{"compound": "Rb₂ScSbSe₄", "space_group": "P2/m", "method": "DFT-r2SCAN", "Debye temperature (elastic) [K]": 246.5}
{"compound": "Rb₄IrS₄", "space_group": "C2/m", "method": "DFT-r2SCAN", "remark": "not the ground state", "Debye temperature (elastic) [K]": 163.4}
{"compound": "PbTaNO2", "space_group": "P4/mmm", "system": "on the lattice of BaTaNO2", "method": "DFT-r2SCAN", "Debye temperature (elastic) [K]": 442.6}
{"compound": "Pd2Al", "space_group": "C2/m", "method": "DFT-r2SCAN", "Debye temperature (elastic) [K]": 338.5}
{"compound": "SrIn", "space_group": "R3̄m", "system": "initial structure: R3̄m", "method": "DFT-r2SCAN", "Debye temperature (elastic) [K]": 182.8}
{"compound": "Na₂AlNiO₄", "space_group": "P2/m", "method": "MACE-MPA-0 (machine-learned potential)", "remark": "not the ground state", "Debye temperature (elastic) [K]": 616.3}
{"compound": "Cs₂TlBr₃", "space_group": "Immm", "method": "vdW-DF2", "Debye temperature (elastic) [K]": 115.2}
{"compound": "MgNb₂C", "space_group": "R3m", "method": "DFT-PBEsol", "Debye temperature (elastic) [K]": 467.1}